First-principles data

Compound, Space group, Case, Functional, Remark, Result
B20 RuGe, P213, "(001) surface, 4.9 Å film", SevenNet-0 (machine-learned potential), -, surface energy σ 1.01 J/m2
β-tin-type indium antimonide (100) surface, I-4m2, 14.5 Å film, PBE+D3(BJ), doubtful: it includes the strain energy of another functional's geometry, surface energy σ 0.58 J/m2
monoclinic KO3Cl, -, "neutral missing Cl atom (v_{Cl}), 40-atom cell, from the pure elements", r2SCAN, doubtful: it includes the strain energy of another functional's geometry, defect formation energy 1.59 eV
intermetallic RuNiAl3, I4mm, -, r2SCAN, -, density of states N(E) averaged over approximately E_F ± 0.2 eV 0.296 states/eV per atom